Formula; System; Theory; Remark; Result
amorphous InGaZnO4; "O atom (bonded to 1 In, 2 Ga and 1 Zn; 3.48 Å from the defect) at interstitial H (charge +1; as a hydroxyl; nearest metals Zn at 2.5 Å, In at 2.6 Å, Ga at 3.0 Å, In at 3.0 Å and In at 3.2 Å)"; LAK on r²SCAN geometries; "such values missed their lab check; a learned potential made the glass; includes a lasting rearrangement of the glass"; quadrupole coupling C_Q of ¹⁷O 2.75 MHz
amorphous indium gallium zinc oxide with an atomic ratio of In:Ga:Zn = 2:1:1; O atom (bonded to 1 Ga and 3 Zn at 1.89 to 2.04 Å), defect-free, quenched sample 4; LAK on r²SCAN geometries; "such values missed their lab check; a learned potential made the glass"; quadrupole coupling C_Q of ¹⁷O -2.88 MHz
amorphous In-Zn oxide (In:Zn = 1:5); "O atom (bonded to 1 In and 3 Zn; 2.44 Å from the defect) at interstitial H (charge -1; as a hydroxyl; nearest metals Zn at 2.4 Å, Zn at 2.4 Å, Zn at 2.6 Å, Zn at 2.8 Å and Zn at 2.9 Å)"; r²SCAN; "such values missed their lab check; a learned potential made the glass; it may ionize in a larger cell; metals trap two of the electrons, and in HSE06 such forms are almost never as stable as charge +1; includes a lasting rearrangement of the glass; the sign means little, as η is near 1"; "quadrupole coupling C_Q of ¹⁷O -2.39 MHz; field-gradient asymmetry η 0.93"
amorphous indium gallium zinc oxide with an atomic ratio of In:Ga:Zn = 3:2:1; O atom (bonded to 2 In and 2 Zn at 1.95 to 2.26 Å), defect-free, quenched sample 1; r²SCAN; "such values missed their lab check; a learned potential made the glass; the sign means little, as η is near 1"; "quadrupole coupling C_Q of ¹⁷O -1.00 MHz; field-gradient asymmetry η 0.97"
amorphous indium gallium zinc oxide with an atomic ratio of In:Ga:Zn = 3:1:2; "O atom (bonded to 2 In and 2 Zn; 3.69 Å from the defect) at an O vacancy (charge +2; the missing O was bonded to 2 In, 1 Ga and 1 Zn; nearest metals In at 2.1 Å, In at 2.3 Å, Ga at 2.4 Å, Zn at 2.9 Å and Ga at 3.3 Å)"; LAK on r²SCAN geometries; "such values missed their lab check; a learned potential made the glass; includes a lasting rearrangement of the glass"; quadrupole coupling C_Q of ¹⁷O 2.12 MHz
amorphous In-Ga-Zn oxide (In:Ga:Zn = 1:1:2); "O atom (bonded to 1 In, 1 Ga and 2 Zn; 3.13 Å from the defect) at an O vacancy (charge 0; the missing O was bonded to 1 Ga and 2 Zn; nearest metals Ga at 1.5 Å, Zn at 1.6 Å, Zn at 2.0 Å, Zn at 3.5 Å and Zn at 3.6 Å)"; HSE06 on r²SCAN geometries; "such values missed their lab check; a learned potential made the glass"; quadrupole coupling C_Q of ¹⁷O 4.27 MHz
amorphous In-Zn-O with In:Zn = 1:3; "O atom (bonded to 3 In and 1 Zn; 3.31 Å from the defect) at interstitial H (charge -1; as H on metal; nearest metals Zn at 1.8 Å, Zn at 1.9 Å, In at 2.1 Å, Zn at 2.9 Å and Zn at 3.0 Å)"; r²SCAN; "such values missed their lab check; a learned potential made the glass; usually not the lowest form at this charge; the sign means little, as η is near 1"; "quadrupole coupling C_Q of ¹⁷O 1.48 MHz; field-gradient asymmetry η 0.98"
amorphous In-Ga-Zn oxide (In:Ga:Zn = 5:1:6); "O atom (bonded to 3 In and 1 Zn; 3.76 Å from the defect) at interstitial H (charge -1; as a hydroxyl; nearest metals Zn at 2.4 Å, In at 2.6 Å, In at 2.8 Å, In at 2.9 Å and In at 3.1 Å)"; HSE06 on r²SCAN geometries; "such values missed their lab check; a learned potential made the glass; metals trap two of the electrons, and in HSE06 such forms are almost never as stable as charge +1; includes a lasting rearrangement of the glass"; quadrupole coupling C_Q of ¹⁷O 2.91 MHz
amorphous Ga2O3; O atom (bonded to 3 Ga at 1.82 to 1.97 Å), defect-free, quenched sample 1; r²SCAN with semicore states; "such values missed their lab check; a learned potential made the glass"; quadrupole coupling C_Q of ¹⁷O 5.28 MHz
amorphous indium gallium zinc oxide with an atomic ratio of In:Ga:Zn = 2:2:1; O atom (bonded to 2 In and 1 Ga at 1.86 to 2.19 Å), defect-free, quenched sample 5; r²SCAN; "such values missed their lab check; a learned potential made the glass"; "quadrupole coupling C_Q of ¹⁷O 4.72 MHz; field-gradient asymmetry η 0.37"
amorphous indium gallium zinc oxide with an atomic ratio of In:Ga:Zn = 3:1:1; O atom (bonded to 2 In and 1 Ga at 1.81 to 2.17 Å), defect-free, quenched sample 4; r²SCAN; "such values missed their lab check; a learned potential made the glass; the sign means little, as η is near 1"; "quadrupole coupling C_Q of ¹⁷O 3.88 MHz; field-gradient asymmetry η 0.90"
amorphous indium gallium zinc oxide with an atomic ratio of In:Ga:Zn = 10:1:1; O atom (bonded to 3 In at 2.10 to 2.19 Å), defect-free, quenched sample 2; LAK on r²SCAN geometries; "such values missed their lab check; a learned potential made the glass"; quadrupole coupling C_Q of ¹⁷O 3.67 MHz
amorphous In-Zn-O with In:Zn = 5:1; O atom (bonded to 3 In and 1 Zn at 2.04 to 2.17 Å), defect-free, quenched sample 1; r²SCAN with semicore states; "such values missed their lab check; a learned potential made the glass"; quadrupole coupling C_Q of ¹⁷O 1.90 MHz
amorphous In-Ga-Zn oxide (In:Ga:Zn = 1:3:6); "O atom (bonded to 1 In, 1 Ga and 2 Zn; 2.94 Å from the defect) at an O vacancy holding one H (charge -1; as H on metal; the missing O was bonded to 1 In, 2 Ga and 1 Zn; nearest metals Ga at 1.7 Å, Ga at 1.7 Å, Zn at 1.9 Å, In at 2.6 Å and Ga at 3.2 Å)"; LAK on r²SCAN geometries; "such values missed their lab check; a learned potential made the glass; metals trap two of the electrons, and in HSE06 such forms are almost never as stable as charge +1; the sign means little, as η is near 1"; quadrupole coupling C_Q of ¹⁷O 1.20 MHz
amorphous In-Ga-Zn oxide (In:Ga:Zn = 4:2:3); "O atom (of a hydroxyl; neighbours Zn at 1.97 Å (which has 4 O), In at 2.15 Å (5 O), Zn at 2.24 Å (4 O); H at 1.005 Å; 1.0 Å from the defect) at interstitial H (charge +1; as a hydroxyl; nearest metals Zn at 2.4 Å, In at 2.5 Å, Zn at 2.6 Å, In at 2.7 Å and Ga at 3.0 Å)"; LAK on r²SCAN geometries; "such values missed their lab check; a learned potential made the glass; the sign means little, as η is near 1"; "quadrupole coupling C_Q of ¹⁷O -4.90 MHz; field-gradient asymmetry η 0.82"
amorphous indium gallium zinc oxide with an atomic ratio of In:Ga:Zn = 1:3:2; "O atom (bonded to 1 In, 1 Ga and 1 Zn; 2.79 Å from the defect) at an O vacancy holding one H (charge -1; as H on metal; the missing O was bonded to 2 Ga and 1 Zn; nearest metals Zn at 1.2 Å, Ga at 1.8 Å, Ga at 2.2 Å, Zn at 3.1 Å and Zn at 3.6 Å)"; HSE06 on r²SCAN geometries; "such values missed their lab check; a learned potential made the glass; metals trap two of the electrons, and in HSE06 such forms are almost never as stable as charge +1; includes a lasting rearrangement of the glass"; quadrupole coupling C_Q of ¹⁷O 4.66 MHz
amorphous indium gallium zinc oxide with an atomic ratio of In:Ga:Zn = 1:2:1; "O atom (bonded to 1 In, 1 Ga and 1 Zn; 3.72 Å from the defect) at an O vacancy (charge +2; the missing O was bonded to 1 In and 2 Ga; nearest metals In at 1.8 Å, Ga at 1.9 Å, Ga at 2.2 Å, Ga at 3.5 Å and Zn at 3.7 Å)"; r²SCAN; "such values missed their lab check; a learned potential made the glass; includes a lasting rearrangement of the glass"; "quadrupole coupling C_Q of ¹⁷O 5.03 MHz; field-gradient asymmetry η 0.60"
amorphous indium gallium zinc oxide with an atomic ratio of In:Ga:Zn = 4:1:1; "O atom (bonded to 2 In and 1 Ga; 3.69 Å from the defect) at interstitial H (charge +1; as a hydroxyl; nearest metals Zn at 2.4 Å, In at 2.5 Å, In at 2.6 Å, In at 2.7 Å and In at 2.7 Å)"; r²SCAN; "such values missed their lab check; a learned potential made the glass"; "quadrupole coupling C_Q of ¹⁷O 4.98 MHz; field-gradient asymmetry η 0.86"
amorphous In-Ga oxide (In:Ga = 1:1); "O atom (bonded to 2 In and 2 Ga; 2.98 Å from the defect) at an O vacancy holding one H (charge +1; as H on metal; the missing O was bonded to 3 In and 1 Ga; nearest metals Ga at 1.8 Å, In at 2.3 Å, In at 2.4 Å, Ga at 3.2 Å and In at 3.3 Å)"; r²SCAN; "such values missed their lab check; a learned potential made the glass"; "quadrupole coupling C_Q of ¹⁷O -1.80 MHz; field-gradient asymmetry η 0.24"